Simulation summary

RPBE gives Si substituting for Co at the asymmetric 61.9° grain boundary (1 -5 5)/(-7 -1 1) (Σ17) in fluorite CoSi2 (energetically preferred among the arrangements tried, N_antisite/A = 1.98 nm⁻²) (remark: not checked against measurements; a lower structure may exist) a mean energy change per antisite atom on segregation from a substitutional site in bulk CoSi2 (negative if bound) of -0.63 eV. RPBE predicts that P substituting for Co at the coincidence interface of Si-terminated CoSi2(111) with N-terminated WC-type TaN(0001) (one solute atom per 0.86 nm², matched at 7:12 surface cells, rotated by 10.9°, TaN strained by -2.2% and -2.2%) (remark: not checked against measurements; an idealized interface, with no sites tried inside the TaN; a lower structure may exist; the clean interface may be only metastable) has a ΔE_seg for the lowest-energy segregation site, bulk CoSi2 substitutional reference (negative = attractive) of -0.42 eV. DFT-r2SCAN gives Mn substituting for Si at the coincidence interface of Si-terminated CoSi2(111) with β-Si3N4(0001) (substituting on the most open Si site, one solute atom per 0.49 nm², matched at 4:1 surface cells, rotated by 0°, Si3N4 strained by -1.2% and -1.2%) (remark: not checked against measurements; an idealized interface, with no sites tried inside the Si3N4) an energy of the segregated solute minus that of the solute on a substitutional site in bulk CoSi2 of -0.20 eV. DFT-r2SCAN predicts that substitution of Si by Al at the coincidence interface formed by the Si-terminated (111) surface of CoSi2 and the (0001) surface of Ru (replacing silicon 1.0 Å away from the interface, one solute atom every 0.86 nm², ruthenium strained 2% and 2% to fit a 7:13 ratio of surface cells at 5.2° rotation) (remark: not checked against measurements; an idealized interface, with no sites tried inside the Ru) has an energy of the segregated solute minus that of the solute on a substitutional site in bulk CoSi2 of 0.27 eV.